Computed values

unsupported (001) nanosheet comprising 6 cationic layers of orthorhombic Pca21-Hf0.5Zr0.5O2, polar axis c, Hf and Zr in alternate planes, 1×2 cell, with 2 × (OH⁻ added on the positive face and H⁺ added on the negative face), doped with 1 Ta for Hf and 1 N for O per 53 Å² cell, dopants in the outermost cation layer at the polarization's positive face by PBEsol on r2SCAN+rVV10 geometries (remark: the same calculation in r2SCAN+rVV10 missed its lab check; includes a lasting rearrangement of the host) => segregation energy from the film's middle (negative if favorable) -1.253 eV per Ta
vacuum-separated ZrO2 (101) slab containing 6 cation planes and constructed from the tetragonal structure (space group P42/nmc), Ta substituting Zr (1) and N substituting O (1) per 45 Å² surface cell, in the second cation layer, bare, hkl referred to 3.6 × 3.6 × 5.2 Å by LDA on r2SCAN+rVV10 geometries (remark: the same calculation in r2SCAN+rVV10 missed its lab check) => segregation energy from the film's middle (negative if favorable) -0.082 eV per Ta